First-principles data

According to r2SCAN, ScZr4N4 [No. 87] has a spread of the SC gap Δ(k) over the FS (r2SCAN, incl. any SOC correction) of 90 %, a defect-free London length λL calculated with r2SCAN, including the spin-orbit correction if any of 62 nm, a ξ0 (clean limit, r2SCAN + any SOC correction) of 35 nm, a product λ⟨ω²⟩ of EPC constant and mean square phonon frequency in r2SCAN, with any SOC correction of 1251 meV², a logarithmic moment ω_log of the Eliashberg spectral function at the r2SCAN level, after any spin-orbit correction of 34.2 meV and a thermodynamic critical field Hc at 0 K of 115 mT.